Sc3YAl8 in P3m1 by PBEsol => K0 89 GPa